{"compound": "GaAl3B2As6", "space_group": "Cm", "system": "-1.5% biaxial strain in the (001) plane", "method": "rSCAN", "directionally averaged hole effective mass (harmonic mean) [m0]": 0.251}
{"compound": "PbSi5N8", "space_group": "R-3m", "method": "SevenNet-l3i5+D3(BJ) (machine-learned potential)", "mean atomic volume [Å3/atom]": 9}
{"compound": "SnO2 (tin dioxide)", "space_group": "P3221", "method": "rev-vdW-DF2", "lowest q = 0 optical phonon frequency ν_opt (minus sign if imaginary) [1/cm]": 99.05}
{"compound": "Li14Mn2O9", "space_group": "P-3", "method": "r2SCAN", "highest spin moment of any atom [μB]": 4.320}
{"compound": "Al3InP4", "space_group": "Amm2", "system": "+0.75% uniaxial strain along [100]", "method": "PBE", "remark": "without LO-TO splitting", "highest phonon wavenumber at q = 0 (without LO–TO splitting) [1/cm]": 421}
{"compound": "IrRhCo2", "space_group": "R-3m", "method": "vdW-DF2", "electronic DOS in a window of about ±0.2 eV centered on the Fermi energy [states/eV per atom]": 1.584, "Fermi-surface average of vF [10⁵ m/s]": 3.102, "spin polarization around the Fermi energy [%]": -32.86, "highest spin moment of any atom [μB]": 1.878}
{"compound": "BaCa2Sn3O9", "space_group": "P4/mmm", "method": "MACE-MPA-0 (machine-learned potential)", "mean atomic volume [Å3/atom]": 14}
{"compound": "Y4Al4Ge3Si", "space_group": "Amm2", "system": "+3% biaxial strain in the (001) plane", "method": "PBE", "electronic DOS in a window of about ±0.4 eV centered on the Fermi energy [states/eV per atom]": 0.322}
{"compound": "Bi8Se3P", "space_group": "P3m1", "method": "r2SCAN+D3(BJ)", "E_form [eV per atom]": -0.1}
{"compound": "smithsonite (zinc carbonate)", "method": "GLLB-SC", "computed smallest direct gap [eV]": 7.157}
{"compound": "antiperovskite MgCo3C", "space_group": "Pm-3m", "method": "PBE", "mean atomic volume [Å3/atom]": 11}
{"compound": "HgCdC2O6", "space_group": "R-3", "method": "PBE", "E_form [eV per atom]": -1.2}
{"compound": "W3Mo2Si10", "space_group": "Fmmm", "system": "+1.2% shear strain between [100] and [001]", "method": "PBEsol", "electronic DOS in a window of about ±0.4 eV centered on the Fermi energy [states/eV per atom]": 0.124, "elastic strain energy [meV per atom]": 0.873, "shear component of the stress tensor [GPa]": 1.788}
{"compound": "Zn2SSe", "space_group": "P3m1", "system": "-4.5% biaxial strain in the (0001) plane", "method": "PBE", "average electron effective mass [m0]": 0.15}
{"compound": "MnFe2Ni3", "space_group": "P2/m", "method": "PBEsol", "net spin moment [μ_B/atom]": 1.8}
{"compound": "PbGe2SnTe5", "space_group": "P3m1", "system": "P3m1 order with 40% unlike pairs", "method": "rev-vdW-DF2", "mean atomic volume [Å3/atom]": 30}